First-principles data

With PBE+D3(BJ), we obtain for NiClBr [R3m] a highest spin moment of any atom of 1.438 μ_B. With PBE+D3(BJ), we obtain for Sc_Ta in TaNbS₃Se [P3m1] (1 of 4 replaced) a ΔE_sub of -0.5 eV.